First-principles data

When the (11-20) surface of MgMoN2 (space group P63/mmc) (4.3 Å film) is calculated with LDA, the work function is 4.1 eV.
When the (112̄0) La₂CuSi surface (space group R3m) (8.4 Å film) is calculated with LDA, the work function is 3.3 eV.
When the (110) Zn₂ZrGe₂ surface (space group Cmcm) (11.2 Å film) is calculated with r2SCAN+D3(BJ)-ATM, the work function is 4.6 eV.
When the neutral point defect V(Mn) in a sheet of MnAsSe₄ (36-atom cell) is calculated with r²SCAN, the work function is 5.7 eV.
When the (010) surface of NaO3 (space group Imm2) (8.1 Å film) is calculated with r²SCAN, the work function is 5.5 eV.
When the (110) FeCo₂ surface (space group C2/m) (3.4 Å film) is calculated with PBEsol, the work function is 4.2 eV.
When the (110) Sr₅MgIn₄ surface (space group P4/mmm) (5.7 Å film) is calculated with HSE06, the work function is 2.7 eV.
We ran PBEsol on a slab model of the (110) surface of Ca₂Pd₃ (about 9 Å thick, with Sr for the outermost Ca) and found that its work function is 3.2 eV.
When Br substituting for Se (site 6 of 8) in a sheet of HfPt4S2Se8 (1 in 16) is calculated with rev-vdW-DF2, the work function is 4.8 eV.
When the point defect Si(Bi) in a sheet of SrBiSe₂F (1 in 4) is calculated with PBEsol (remark: doubtful), the work function is 4.9 eV.
When the (100) CdSn₄Se₅ surface (space group I4/m) (4.7 Å film) is calculated with r²SCAN, the work function is 4.4 eV.
When the (111) Mn₂Rh₆B surface (space group Fm3̄m) (17.9 Å film) is calculated with r²SCAN, the work function is 4.7 eV.
We ran PBEsol on the (112̄0) CoNi₃Cu₃ surface (space group R3m) (4.9 Å film) and found that its work function is 4.6 eV.
We ran r²SCAN on a slab model of the (100) surface of SrIrNiSb₂ (about 11 Å thick (on the ordered crystal's own axes), with Co for the outermost Ir) (remark: doubtful) and found that its work function is 3.9 eV.
When the (100) surface of FeCoPd2 (space group I4/mmm) (5.6 Å film) is calculated with PBEsol, the work function is 4.8 eV.
When a slab model of the (010) surface of Ca₂AlSi (about 11 Å thick (on the ordered crystal's own axes), with Li for the outermost Ca) is calculated with r²SCAN, the work function is 3.9 eV.
When the (100) CaCu₂Zn₂ surface (space group I4/mmm) (4.1 Å film) is calculated with BLYP, the work function is 2.6 eV.
When the (100) MgTaRh₂ surface (space group I4/mmm) (6.3 Å film) is calculated with HISS, the work function is 4.4 eV.
We ran HSE06 on the (112̄0) Ti₂PtCuAl₂ surface (space group P6̄m2) (8.7 Å film) and found that its work function is 4.7 eV.
When the point defect Nb(Ti) in a sheet of TiPtSe₄ (1 in 6) is calculated with PBEsol, the work function is 4.7 eV.
We ran r2SCAN+SOC on the (100) surface of LaPtGe3 (space group I4mm) (4.5 Å film) and found that its work function is 4.3 eV.
When the (001) rock-salt neptunium monosulfide surface (8.1 Å film) is calculated with PBEsol, the work function is 2.9 eV.
When the (100) FrNa₂Bi surface (space group Pmmn) (8.2 Å film) is calculated with MS-B86bl (remark: doubtful), the work function is 2.8 eV.
We ran PBEsol on the (100) TiV₂N surface (space group P4/nmm) (9.0 Å film) and found that its work function is 3.6 eV.